Computed values

With PBEsol, we obtain for monoclinic Ta2PdSe6 (C2/m, No. 12) (r2SCAN-optimized geometry with lattice parameters b < c < a) (remark: without dispersion, so weakly bound layers or chains may lie too far apart) a mean Fermi velocity vF of 4.12 ×10⁵ m/s.
Calculations on rhombohedral NaSnS2 (R-3m, No. 166) (at the r2SCAN equilibrium geometry) with PBEsol (remark: the lattice has imaginary phonons at 295 K in one or more functionals) yield a mean Fermi velocity vF of 4.06 ×10⁵ m/s.
Calculations on cubic Cs (Fm-3m, No. 225) (at the r2SCAN equilibrium geometry) with LAK yield a mean Fermi velocity vF of 6.38 ×10⁵ m/s.
Calculations on orthorhombic Li4Ba3Bi4 (Immm, No. 71) (r²SCAN geometry, a < b < c setting) with HSE06 (remark: without dispersion, so weakly bound layers or chains may lie too far apart; its Fermi surface is small, so slight doping could change this greatly) yield a mean Fermi velocity vF of 4.20 ×10⁵ m/s.
With HSE06, we obtain for cubic Sc4Ru7Ge6 (Im-3m, No. 229) (at the r2SCAN equilibrium geometry) a mean Fermi velocity vF of 3.26 ×10⁵ m/s.
Calculations on hexagonal CaPdPb (P-62m, No. 189) (at the r2SCAN equilibrium geometry) with HSE06 yield a mean Fermi velocity vF of 6.94 ×10⁵ m/s.
With LAK, we obtain for tetragonal Pt2CuAl (P4/mmm, No. 123) (at the r2SCAN equilibrium geometry) a mean Fermi velocity vF of 7.79 ×10⁵ m/s.
With r2SCAN, we obtain for orthorhombic CuSe (Cmcm, No. 63) (r²SCAN geometry, a < b < c setting) a mean Fermi velocity vF of 5.17 ×10⁵ m/s.
With PBEsol, we obtain for tetragonal BaMg2Sn2 (P4/nmm, No. 129) (at the r2SCAN equilibrium geometry) a mean Fermi velocity vF of 8.18 ×10⁵ m/s.
With PBEsol, we obtain for tetragonal Hf9Ni11 (I4/m, No. 87) (at the r2SCAN equilibrium geometry) a mean Fermi velocity vF of 2.67 ×10⁵ m/s.
Calculations on trigonal Ag3O (P-31m, No. 162) (at the r2SCAN equilibrium geometry) with LAK (remark: it has a gap, or nearly one, in some functional, so may be no metal) yield a mean Fermi velocity vF of 3.53 ×10⁵ m/s.
With PBEsol, we obtain for orthorhombic YNiAl2 (Cmcm, No. 63) (DFT-r2SCAN optimised structure, a0 < c0 < b0) a mean Fermi velocity vF of 5.11 ×10⁵ m/s.
Calculations on spinel CuIr2S4 (at the r2SCAN equilibrium geometry) with r2SCAN + SOC yield a mean Fermi velocity vF of 2.30 ×10⁵ m/s.
With r2SCAN + SOC, we obtain for Ti3AuH3 (Pm-3n) (r2SCAN structure) a mean Fermi velocity vF of 3.71 ×10⁵ m/s.
With PBEsol, we obtain for Au2Pb (Fd-3m) (r2SCAN structure) a mean Fermi velocity vF of 5.66 ×10⁵ m/s.
With HSE06, we obtain for trigonal Cu2Al3 (P-3m1, No. 164) (at the r2SCAN equilibrium geometry) a mean Fermi velocity vF of 12.3 ×10⁵ m/s.
Calculations on orthorhombic CaPdIn2 (Cmcm, No. 63) (DFT-r2SCAN optimised structure, a0 < c0 < b0) with r2SCAN yield a mean Fermi velocity vF of 7.54 ×10⁵ m/s.
With r2SCAN + SOC, we obtain for hexagonal ScPdSn (P-62c, No. 190) (at the r2SCAN equilibrium geometry) a mean Fermi velocity vF of 3.14 ×10⁵ m/s.
With r2SCAN + SOC, we obtain for tetragonal HfAu (P4/nmm, No. 129) (at the r2SCAN equilibrium geometry) a mean Fermi velocity vF of 5.79 ×10⁵ m/s.
With HSE06, we obtain for orthorhombic YPtSn (Pnma, No. 62) (structure optimized with r2SCAN, axes chosen so that c > a > b) a mean Fermi velocity vF of 6.74 ×10⁵ m/s.
With r2SCAN, we obtain for ScPdSi (Pnma) (r2SCAN structure, axes b < a < c) a mean Fermi velocity vF of 3.56 ×10⁵ m/s.
Calculations on tetragonal Ru2Al3 (I4/mmm, No. 139) (at the r2SCAN equilibrium geometry) with r2SCAN yield a mean Fermi velocity vF of 6.70 ×10⁵ m/s.
Calculations on maslovite (BiPtTe) (at the r2SCAN equilibrium geometry) with HSE06 (remark: without dispersion, so weakly bound layers or chains may lie too far apart) yield a mean Fermi velocity vF of 6.51 ×10⁵ m/s.
Calculations on tetragonal LiLaBi2 (P4/nmm, No. 129) (at the r2SCAN equilibrium geometry) with LAK (remark: without dispersion, so weakly bound layers or chains may lie too far apart) yield a mean Fermi velocity vF of 9.46 ×10⁵ m/s.
Calculations on hexagonal Cs7O (P-6m2, No. 187) (at the r2SCAN equilibrium geometry) with HSE06 yield a mean Fermi velocity vF of 4.21 ×10⁵ m/s.
Calculations on hexagonal HfNi3 (P6_3/mmc, No. 194) (at the r2SCAN equilibrium geometry) with HSE06 yield a mean Fermi velocity vF of 5.01 ×10⁵ m/s.
Calculations on Mg3Pd (P63/mmc) (r2SCAN structure) with PBEsol yield a mean Fermi velocity vF of 8.82 ×10⁵ m/s.
Calculations on rhombohedral Ba2Mg17 (R-3m, No. 166) (at the r2SCAN equilibrium geometry) with r2SCAN yield a mean Fermi velocity vF of 4.84 ×10⁵ m/s.
Calculations on tetragonal YAu2 (I4/mmm, No. 139) (at the r2SCAN equilibrium geometry) with LAK yield a mean Fermi velocity vF of 7.76 ×10⁵ m/s.
With r2SCAN + SOC, we obtain for antifluorite Rh2As (at the r2SCAN equilibrium geometry) a mean Fermi velocity vF of 8.31 ×10⁵ m/s.
With HSE06, we obtain for gamma′-Cu3Al (DFT-r2SCAN optimised structure, a0 < c0 < b0) a mean Fermi velocity vF of 12.7 ×10⁵ m/s.
With LAK, we obtain for tetragonal Pt3Ga (I4/mcm, No. 140) (at the r2SCAN equilibrium geometry) (remark: the lattice has imaginary phonons at 295 K in one or more functionals) a mean Fermi velocity vF of 4.59 ×10⁵ m/s.